Formula & Space group & Functional & Result \\
\hline
KBe$_4$SbO$_7$ & P6$_3$mc, #186 & r2SCAN & hole effective mass m$_h$* in the (001) plane 7.5 m_e; c-axis hole mass m$_h$,c 2.2 m_e \\
FeNpO$_4$ & P2$_1$/c, #14 & r2SCAN+U & average electron effective mass 2.80 m_e \\
CsAgZrSe2S & P21/m & r2SCAN+rVV10 & volume 27.6 Å³ per atom \\
C$_9$H$_{18}$N$_2$O$_4$ & P2$_1$, #4 & r2SCAN+rVV10 & VB1–VB2 splitting 0.00 eV \\